First-principles data

Ga3AlCo4Y2 [Amm2] by optB86b-vdW (remark: doubtful: it includes the strain energy of another functional's geometry) → formation energy from the elements -0.45 eV per atom
CuBa2LiP2 [P-6m2] by r2SCAN → formation energy from the elements -0.98 eV per atom